Computed values

According to harmonic transition-state theory on optB88-vdW//rev-vdW-DF2, the splitting of surface-bound H2O2 into 2 surface-bound OH fragments on rhodium(111) with a pre-existing oxygen coverage of 11.9 atoms per nm² (lateral cell area: 1.01 nm²) (remark: the same calculation in rev-vdW-DF2 missed its lab check on clean surfaces' barriers) has a log10 of the rate constant of the forward reaction in s⁻¹ at 200 °C of 9.4, a log10 of the rate constant of the forward reaction in s⁻¹ at 300 °C of 10.1, a log10 of the rate constant of the forward reaction in s⁻¹ at 400 °C of 10.5 and a log10 k_b (s⁻¹ per site, unit coverages) at 300 °C of 1.2.